First-principles data

PuNF in R-3m, no. 166 by DFT-r2SCAN → minimum plutonium–nitrogen bond distance d_min 2.23 Å, minimum plutonium–fluorine bond distance d_min 2.51 Å
Ca6N3H2 in C2/m, no. 12 by DFT-r2SCAN → minimum calcium–nitrogen bond distance d_min 2.38 Å, minimum calcium–hydrogen bond distance d_min 2.66 Å
MnRuP in Pm, no. 6 by DFT-r2SCAN → minimum manganese–phosphorus bond distance d_min 2.20 Å, minimum ruthenium–phosphorus bond distance d_min 2.31 Å
KNaBiCl6 in P312, no. 149 by r²SCAN+rVV10 → minimum bismuth–chlorine bond distance d_min 2.61 Å, minimum sodium–chlorine bond distance d_min 2.76 Å, minimum potassium–chlorine bond distance d_min 3.10 Å
K8I3Cl4 in C2/m, no. 12 by r²SCAN+rVV10 → minimum potassium–chlorine bond distance d_min 3.17 Å, minimum potassium–iodine bond distance d_min 3.32 Å
Rb2CaPd3F12 in P-1, no. 2 by DFT-r2SCAN → minimum palladium–fluorine bond distance d_min 1.93 Å, minimum calcium–fluorine bond distance d_min 2.19 Å, minimum rubidium–fluorine bond distance d_min 2.80 Å
NaTeF6 in P312, no. 149 by DFT-r2SCAN → minimum tellurium–fluorine bond distance d_min 1.96 Å, minimum sodium–fluorine bond distance d_min 2.30 Å
CoAlF5 in Immm, no. 71 by r²SCAN+U → minimum aluminum–fluorine bond distance d_min 1.77 Å, minimum cobalt–fluorine bond distance d_min 1.94 Å
La2Ag3 in Cmcm by DFT-r2SCAN → minimum Ag–Ag interatomic distance 2.73 Å, minimum lanthanum–silver bond distance d_min 3.21 Å
Y2CoFeO6 in C2/m, no. 12 by r²SCAN+U → minimum cobalt–oxygen bond distance d_min 1.90 Å, minimum iron–oxygen bond distance d_min 1.98 Å, minimum yttrium–oxygen bond distance d_min 2.22 Å
La2Sc2Si2N in I4/mmm by DFT-r2SCAN → minimum scandium–nitrogen bond distance d_min 2.19 Å, minimum lanthanum–nitrogen bond distance d_min 2.69 Å, minimum scandium–silicon bond distance d_min 2.94 Å
CoPdTe6 in P-1 by DFT-r2SCAN → minimum cobalt–tellurium bond distance d_min 2.54 Å, minimum palladium–tellurium bond distance d_min 2.71 Å
PtAuSbO6 in C2/c by DFT-r2SCAN → minimum platinum–oxygen bond distance d_min 1.95 Å, minimum antimony–oxygen bond distance d_min 1.96 Å, minimum gold–oxygen bond distance d_min 2.03 Å
CsCr4VSe8 in P-1, no. 2 by DFT-r2SCAN → minimum chromium–selenium bond distance d_min 2.49 Å, minimum vanadium–selenium bond distance d_min 2.54 Å, minimum cesium–selenium bond distance d_min 3.60 Å
VFePd14 in P4/mmm, no. 123 by DFT-r2SCAN → minimum iron–palladium bond distance d_min 2.70 Å, minimum Pd–Pd interatomic distance 2.70 Å, minimum vanadium–palladium bond distance d_min 2.70 Å
TbVO3 in P2_1/c, no. 14 by r²SCAN+U → minimum vanadium–oxygen bond distance d_min 1.98 Å, minimum terbium–oxygen bond distance d_min 2.27 Å